With GGA-PBEsol, we obtain for TeTiO$_4$ (space group Cmmm) (remark: doubtful) a theoretical lowest direct bandgap of 0.960 eV.
Calculations on SiO2 (space group P6222) (+2% biaxial strain in the (0001) plane) with non-SCC DFTB (tight binding) yield a strain energy per atom of 4.465 meV per atom and an average in-plane stress (tensile positive) of 2.757 GPa.
Calculations on TiZrBa$_2$O$_6$ (space group Pmm2) (external pressure of 3 GPa) with GGA-PBEsol yield a theoretical lowest direct bandgap of 2.674 eV.
With WC, we obtain for Pb3ZnS2Te2 (space group P4/mmm) a DOS within ~0.2 eV of E$_F$ of 0.248 states/eV per atom.